Within MACE-MPA-0 (machine-learned potential), GaAlNP (Cm) (+0.8% biaxial strain in the (001) plane) is found to have a volume per atom of 15.5 Å3/atom.
Within DFT (PBEsol), NiCuAl (I4mm) is found to have an E_f of -0.36 eV per atom.
chalcopyrite silver aluminium selenide was studied in PET-OMAD-S (machine-learned potential), where its incompressibility equals 59 GPa.
GeHg2SnO5 (P3m1) was studied in revPBE+D3(BJ), where its average DOS within approximately ±0.2 eV of the Fermi level equals 0.167 states/eV per atom.
Rb6Mn2O5 (C2/m) was studied in PBE+U, where its calculated k-mesh bandgap (can be wider than the actual bandgap, values under 0.1 eV given as 0) equals 0.55 eV.
Within AM05, HfPN3 (Amm2) is found to have an effective mass of electrons of 0.53 m_0.
IrCu (P4/mmm) was studied in MACE-MPA-0 (machine-learned potential), where its volume per atom equals 13.3 Å3/atom.
Cd2SSe (R3m) (+1.5% biaxial strain in the (0001) plane, other dimensions held) was studied in PBE+D3, where its frequency of the lowest Γ-point optical mode (negative values denote imaginary frequencies) equals 35.91 1/cm.
Within EAM (force field), hcp Cu (P63/mmc) (remark: without LO-TO splitting) is found to have a highest-frequency Γ mode without LO–TO splitting of 263 1/cm.
ZrPCl (P3m1) (+1.6% biaxial strain in the (0001) plane, other dimensions held) was studied in PBE+D3(BJ), where its frequency of the lowest Γ-point optical mode (negative values denote imaginary frequencies) equals 128.1 1/cm, its average electronic part of the relative permittivity equals 9.483 and its long-wavelength index of refraction (isotropic average) equals 3.079.
TaSi2C3 (Imm2) (+2% biaxial strain in the (001) plane) was studied in rev-vdW-DF2, where its longest center-to-vertex distance in the C coordination polyhedron equals 1.827 angstrom and its out-of-plane strain normal to (001) equals -1.224 %.
Within DFT (PBEsol), MnW2Si (Fm-3m) (remark: not the ground state; without LO-TO splitting) is found to have a highest-frequency Γ mode without LO–TO splitting of 317 1/cm.